DFT results

With r2SCAN meta-GGA, we obtain for Sc$_{8}$PTe$_{4}$S$_{3}$ (space group #166) a mean Bader charge (Sc) of 1.58 e, a mean Bader charge (P) of -2.13 e, a mean Bader charge (Te) of -1.32 e and a mean Bader charge (S) of -1.74 e.
With r2SCAN meta-GGA, we obtain for RbInH$_{2}$ (space group #63) a calculated band gap of 1.2 eV.
With r²SCAN+rVV10, we obtain for BaAg2CrSe4 (space group I222) a log moment slope with log volume of -0.29 and a hydrostatic bulk modulus of 37.7 GPa.
Calculations on Zr$_{4}$Sn$_{2}$CN (space group #164) with r2SCAN meta-GGA yield a mean Bader basin volume (Zr) of 14.4 Å³, a mean Bader basin volume (Sn) of 28.2 Å³, a mean Bader basin volume (C) of 14.7 Å³ and a mean Bader basin volume (N) of 12.9 Å³.
With r2SCAN meta-GGA, we obtain for BaCa2Ag6 (space group P6/mmm) a quadrupole coupling size (Ca) of 0.392 MHz, a highest NQR line (Ca) of 0.084 MHz, a field gradient Vzz (Ag) of 7.55 ×10²¹ V/m² and a field gradient's asymmetry (Ag) of 0.71.
With r2SCAN meta-GGA, we obtain for Ti$_{3}$CAs (space group #63) a mean Bader charge (Ti) of 1.31 e, a mean Bader charge (C) of -2.14 e and a mean Bader charge (As) of -1.78 e.
Calculations on Hf$_{3}$NiPd$_{3}$As$_{4}$ (space group #6) with r2SCAN meta-GGA yield a formation energy of -0.8 eV per atom.
With HSE06 hybrid DFT, we obtain for LiNiUSe$_{3}$ (space group #11) a calculated band gap of 1.1 eV.